First-principles data

According to r2SCAN+rVV10, NpCs₂S₂Cl₂ (space group #139) has an electrons per atom (filled shells, Cs 5p) of 6.0, a band centre from the valence band top (filled shells, Cs 5p) of -7.95 eV, an electrons per atom (filled shells, Np 6d) of 2.3, an electrons per atom (filled shells, Np 5f) of 3.9, a band centre from the valence band top (filled shells, Np 5f) of -0.94 eV and an electrons per atom (filled shells, S 3p) of 4.7.
According to r²SCAN, Zn₃PtY₃Ge₂ (space group #189) has an electrons per atom (filled shells, Ge 4s) of 1.4, a band centre from the Fermi level (filled shells, Ge 4s) of -8.78 eV, an electrons per atom (filled shells, Ge 4p) of 3.5 and a band centre from the Fermi level (filled shells, Ge 4p) of -2.48 eV.
According to r²SCAN, PbEu (space group #123) has an electrons per atom (filled shells, Pb 6p) of 2.6 and a band centre from the Fermi level (filled shells, Pb 6p) of -1.82 eV.
At the r2SCAN+rVV10 level, KI₂ (space group #12) shows an electrons per atom (filled shells, K 3p) of 6.0, a band centre from the valence band top (filled shells, K 3p) of -12.78 eV, an electrons per atom (filled shells, I 5p) of 5.4 and a band centre from the valence band top (filled shells, I 5p) of -1.26 eV.
According to r²SCAN, TlNaK₂O₃ (space group #14) has an electrons per atom (filled shells, O 2p) of 5.1 and a band centre from the valence band top (filled shells, O 2p) of -0.84 eV.
At the r²SCAN level, Ga₃ZnON₃ (space group #1) shows an electrons per atom (filled shells, O 2p) of 5.0, a band centre from the valence band top (filled shells, O 2p) of -5.29 eV, an electrons per atom (filled shells, N 2p) of 4.4 and a band centre from the valence band top (filled shells, N 2p) of -3.70 eV.
According to r²SCAN, MoTi₂Si (space group #123) has an electrons per atom (filled shells, Ti 3d) of 2.9, a band centre from the Fermi level (filled shells, Ti 3d) of -2.02 eV, an electrons per atom (filled shells, Mo 4d) of 5.5, a band centre from the Fermi level (filled shells, Mo 4d) of -2.15 eV, an electrons per atom (filled shells, Si 3p) of 3.1 and a band centre from the Fermi level (filled shells, Si 3p) of -3.62 eV.
According to r²SCAN, Pt₉CaBa₂ (space group #166) has an electrons per atom (filled shells, Ba 5p) of 6.0, a band centre from the Fermi level (filled shells, Ba 5p) of -13.13 eV, an electrons per atom (filled shells, Pt 5d) of 9.1 and a band centre from the Fermi level (filled shells, Pt 5d) of -3.11 eV.
At the r2SCAN+U level, Fe₂Mn₃O₈ (space group #12) shows an electrons per atom (filled shells, Mn 3d) of 4.8, a band centre from the valence band top (filled shells, Mn 3d) of -5.41 eV, an electrons per atom (filled shells, Fe 3d) of 6.1, a band centre from the valence band top (filled shells, Fe 3d) of -3.96 eV, an electrons per atom (filled shells, O 2p) of 5.0 and a band centre from the valence band top (filled shells, O 2p) of -4.66 eV.
According to r2SCAN+rVV10, HfPd₂Te₃ (space group #11) has an electrons per atom (filled shells, Te 5p) of 4.2 and a band centre from the Fermi level (filled shells, Te 5p) of -2.87 eV.
At the r²SCAN level, Ga₂ZnSe₂S₂ (space group #5) shows an electrons per atom (filled shells, Zn 3d) of 10, a band centre from the valence band top (filled shells, Zn 3d) of -6.30 eV, an electrons per atom (filled shells, Ga 4s) of 1.0, a band centre from the valence band top (filled shells, Ga 4s) of -7.34 eV, an electrons per atom (filled shells, Ga 4p) of 1.7 and an electrons per atom (filled shells, Se 4p) of 4.6.
According to r²SCAN, Zn₂Pt₂Ba₃ (space group #71) has an electrons per atom (filled shells, Ba 5p) of 6.0, a band centre from the Fermi level (filled shells, Ba 5p) of -14.03 eV, an electrons per atom (filled shells, Pt 5d) of 9.5, a band centre from the Fermi level (filled shells, Pt 5d) of -2.82 eV, an electrons per atom (filled shells, Zn 3d) of 10 and a band centre from the Fermi level (filled shells, Zn 3d) of -7.48 eV.
At the r²SCAN level, Nd3FeGaSe7 (space group P63) shows an electrons per atom (filled shells, Se 4p) of 4.7 and a band centre from the valence band top (filled shells, Se 4p) of -2.85 eV.
At the r2SCAN+U level, MgMnP2O7 (space group P-1) shows an electrons per atom (filled shells, Mn 3d) of 5.2, a band centre from the valence band top (filled shells, Mn 3d) of -2.23 eV, an electrons per atom (filled shells, P 3p) of 1.1, a band centre from the valence band top (filled shells, P 3p) of -6.61 eV, an electrons per atom (filled shells, O 2p) of 5.1 and a band centre from the valence band top (filled shells, O 2p) of -4.14 eV.
According to r²SCAN, EuAlB3O7 (space group Cmme) has an electrons per atom (filled shells, Eu 5d) of 0.7, a band centre from the valence band top (filled shells, Eu 5d) of -7.52 eV, an electrons per atom (filled shells, Eu 4f) of 7.0, a band centre from the valence band top (filled shells, Eu 4f) of -0.15 eV, an electrons per atom (filled shells, Al 3p) of 0.7 and a band centre from the valence band top (filled shells, Al 3p) of -9.13 eV.
At the r2SCAN+U level, MoAc₂YO₆ (space group #14) shows an electrons per atom (filled shells, Y 4d) of 1.2, a band centre from the valence band top (filled shells, Y 4d) of -3.80 eV, an electrons per atom (filled shells, Ac 6d) of 1.1, a band centre from the valence band top (filled shells, Ac 6d) of -3.71 eV, an electrons per atom (filled shells, Ac 5f) of 0.4 and a band centre from the valence band top (filled shells, Ac 5f) of -3.17 eV.
At the r²SCAN level, Y2PtGa (space group P21/m) shows an electrons per atom (filled shells, Ga 4p) of 2.5 and a band centre from the Fermi level (filled shells, Ga 4p) of -1.87 eV.
At the r²SCAN level, Ga₂Au₆Sb (space group #12) shows an electrons per atom (filled shells, Au 5d) of 9.7, a band centre from the Fermi level (filled shells, Au 5d) of -4.66 eV, an electrons per atom (filled shells, Ga 4s) of 1.4, a band centre from the Fermi level (filled shells, Ga 4s) of -6.26 eV, an electrons per atom (filled shells, Ga 4p) of 2.1 and a band centre from the Fermi level (filled shells, Ga 4p) of -4.38 eV.
At the r²SCAN level, RhThSiH (space group #129) shows an electrons per atom (filled shells, Th 6d) of 2.7, a band centre from the Fermi level (filled shells, Th 6d) of -3.32 eV, an electrons per atom (filled shells, Th 5f) of 0.6, a band centre from the Fermi level (filled shells, Th 5f) of -2.30 eV, an electrons per atom (filled shells, Rh 4d) of 8.3 and a band centre from the Fermi level (filled shells, Rh 4d) of -3.56 eV.
At the r²SCAN level, ZnPt₆Rh₅ (space group #71) shows an electrons per atom (filled shells, Rh 4d) of 8.2, a band centre from the Fermi level (filled shells, Rh 4d) of -2.73 eV, an electrons per atom (filled shells, Pt 5d) of 8.9, a band centre from the Fermi level (filled shells, Pt 5d) of -3.74 eV, an electrons per atom (filled shells, Zn 3d) of 10 and a band centre from the Fermi level (filled shells, Zn 3d) of -7.23 eV.
At the r2SCAN+rVV10 level, ScPSe2S2 (space group P-1) shows an electrons per atom (filled shells, Sc 3d) of 1.6, an electrons per atom (filled shells, P 3p) of 2.9, an electrons per atom (filled shells, Se 4p) of 4.4, a band centre from the valence band top (filled shells, Se 4p) of -2.13 eV, an electrons per atom (filled shells, S 3p) of 4.6 and a band centre from the valence band top (filled shells, S 3p) of -2.92 eV.
At the r²SCAN level, Pt₃La₂ (space group #64) shows an electrons per atom (filled shells, La 5d) of 2.1, a band centre from the Fermi level (filled shells, La 5d) of -3.03 eV, an electrons per atom (filled shells, La 4f) of 0.2, a band centre from the Fermi level (filled shells, La 4f) of -2.66 eV, an electrons per atom (filled shells, Pt 5d) of 8.9 and a band centre from the Fermi level (filled shells, Pt 5d) of -3.53 eV.
According to r²SCAN, NbSrLi₂F₈ (space group #82) has an electrons per atom (filled shells, Nb 4d) of 2.5, a band centre from the valence band top (filled shells, Nb 4d) of -5.35 eV, an electrons per atom (filled shells, F 2p) of 5.7 and a band centre from the valence band top (filled shells, F 2p) of -6.08 eV.
According to r2SCAN+U, BaFe4Ti2O11 (space group C2/c) has an electrons per atom (filled shells, O 2p) of 5.1 and a band centre from the valence band top (filled shells, O 2p) of -2.91 eV.
According to r²SCAN, GaInMg (space group #189) has an electrons per atom (filled shells, Ga 4p) of 2.7 and a band centre from the Fermi level (filled shells, Ga 4p) of -2.78 eV.
According to r2SCAN+rVV10, LuLiK₂Cl₆ (space group #225) has an electrons per atom (filled shells, K 3p) of 6.0, a band centre from the valence band top (filled shells, K 3p) of -11.70 eV, an electrons per atom (filled shells, Lu 5d) of 1.8, an electrons per atom (filled shells, Lu 4f) of 14, a band centre from the valence band top (filled shells, Lu 4f) of -2.50 eV and an electrons per atom (filled shells, Cl 3p) of 5.6.
According to r²SCAN, AuCuPdMg (space group #216) has an electrons per atom (filled shells, Pd 4d) of 9.6, a band centre from the Fermi level (filled shells, Pd 4d) of -2.88 eV, an electrons per atom (filled shells, Cu 3d) of 9.8, a band centre from the Fermi level (filled shells, Cu 3d) of -2.45 eV, an electrons per atom (filled shells, Au 5d) of 9.8 and a band centre from the Fermi level (filled shells, Au 5d) of -5.12 eV.
According to r2SCAN+rVV10, La6SbAs5 (space group C2/m) has an electrons per atom (filled shells, La 5d) of 1.9, an electrons per atom (filled shells, La 4f) of 0.2, a band centre from the Fermi level (filled shells, La 4f) of -1.17 eV, an electrons per atom (filled shells, Sb 5s) of 1.5, a band centre from the Fermi level (filled shells, Sb 5s) of -8.27 eV and an electrons per atom (filled shells, Sb 5p) of 3.8.
According to r²SCAN, InPt₄Sr (space group #216) has an electrons per atom (filled shells, Pt 5d) of 9.1, a band centre from the Fermi level (filled shells, Pt 5d) of -3.03 eV, an electrons per atom (filled shells, In 5s) of 1.5, a band centre from the Fermi level (filled shells, In 5s) of -4.80 eV, an electrons per atom (filled shells, In 5p) of 1.8 and a band centre from the Fermi level (filled shells, In 5p) of -3.79 eV.
At the r²SCAN level, MoPd2Si3 (space group Pmc21) shows an electrons per atom (filled shells, Mo 4d) of 5.7, a band centre from the Fermi level (filled shells, Mo 4d) of -2.94 eV, an electrons per atom (filled shells, Pd 4d) of 9.2, a band centre from the Fermi level (filled shells, Pd 4d) of -4.34 eV, an electrons per atom (filled shells, Si 3p) of 2.7 and a band centre from the Fermi level (filled shells, Si 3p) of -4.12 eV.
At the r2SCAN+rVV10 level, C₇H₆F₂ (space group #14) shows an electrons per atom (filled shells, C 2p) of 2.8, a band centre from the valence band top (filled shells, C 2p) of -4.04 eV, an electrons per atom (filled shells, H 1s) of 0.7, a band centre from the valence band top (filled shells, H 1s) of -4.96 eV, an electrons per atom (filled shells, F 2p) of 5.3 and a band centre from the valence band top (filled shells, F 2p) of -4.78 eV.
At the r2SCAN+rVV10 level, Ga2AlSb3 (space group I-4m2) shows an electrons per atom (filled shells, Ga 4s) of 1.1, a band centre from the valence band top (filled shells, Ga 4s) of -6.92 eV, an electrons per atom (filled shells, Ga 4p) of 2.0, an electrons per atom (filled shells, Al 3p) of 1.9, an electrons per atom (filled shells, Sb 5s) of 1.4 and a band centre from the valence band top (filled shells, Sb 5s) of -9.62 eV.